Calculated properties

Crystal	Space group	System	Theory	Result
CrGeTe2(100) surface	Pnnm	d_slab = 13.6 Å	PET-OMat-S (machine-learned potential)	specific surface energy 0.24 J/m^2
C4Cr3Nb(100) surface	C2/m	d_slab = 9.6 Å	DFT-PBE	mean nearest-neighbour (NN) spacing 1.935 Å; slab thickness between the outermost nuclei 8.935 Å; minimum interatomic distance 1.756 Å
ordered W0.5Mo0.5SeTe	Pmn2_1	free-standing 2D crystal, 2-layer slab	PBE+D3(BJ)	cleavage energy E_cl 0.61 J/m^2
AlSb	F-43m	P substituting for Sb, 1 in 16	DFT-PBEsol	a 6.111 Å; mean distance between the dopant and its 4 nearest neighbours 2.426 Å; relative change in volume per atom -2.198 %